the gas-phase dissociative electron attachment e⁻ + InMe3(NMe3) → InMe2(NMe3)⁻ + CH3 by r2SCAN-D4//ωB97X-D3(BJ) (remark: not checked against measurements) => Eth (thermochemical, 0 K) 1.78 eV
bare Pt(111), reaction Ru(tmm)(CO)3 → C7H5O3Ru* + H* (by C-H scission; Ru(tmm)(CO)3 = tricarbonyl(trimethylenemethane)ruthenium) at a full inhibitor layer of (dimethylamino)trimethylsilane (bound by SiMe3(NMe2) → SiC5H14N* + ½ H2; 1.8 per nm²), 1.67 nm² cell by rev-vdW-DF2//r2SCAN+rVV10 (remark: not checked against measurements; the inhibitors move aside, over an unknown barrier) => apparent activation energy relative to the separated reactants 1.26 eV, activation barrier from the adsorbed state 1.70 eV, shift of the transition-state energy by the inhibitor, inhibited less uninhibited surface, each at its best site 3.59 eV